[r²SCAN on HSE06 geometries] monoclinic HfO2 [P21/c], Ca on Hf's site next to S on O's site, charge +1, spin 1/2, on the O site with 3 Hf at a mean 2.08 Å, about C1 symmetry, nucleus: O with 3 Hf at 2.07 to 2.27 Å and 1 Ca at 2.33 Å, 3.27 Å from the atom with the most spin (remark: this charge is never the stable one; in a test radical the isotropic part was over 25% off the all-electron value): isotropic ¹⁷O hyperfine coupling a = -4.33 MHz, axial ¹⁷O hyperfine coupling b (A∥ = a + 2b) = -2.65 MHz